At the hybrid DFT (HSE06) level, the point defect Te$_\text{Si}$ in diamond cubic Si (charge +1, spin 1/2, about Td symmetry, nucleus: Si with 4 Si at 2.36 Å, 4.26 Å from the atom with the most spin, mean of 12 alike) (remark: probably depends on the cell's size; sensitive to the k-mesh; rough, as it's sensitive to the k-mesh; the isotropic part lacks core polarization) shows a ²⁹Si isotropic hf coupling (A$_{xx}$ + A$_{yy}$ + A$_{zz}$)/3 of -5.38 MHz and an axial component b of the ²⁹Si hyperfine tensor (A∥ = a + 2b) of -0.07 MHz.